First-principles data

formula & system & theory & shortest H-Ru distance [Å] & Bader charge of the H solute [e] & expansion normal to the boundary, relative to the clean one [Å] \\
\hline
H at the (11-22)[1-100] symmetric tilt grain boundary in hcp Ru & interstitial, 4.23 solute atoms per nm² & DFT-r2SCAN & 1.90 & -0.19 & 0.05 \\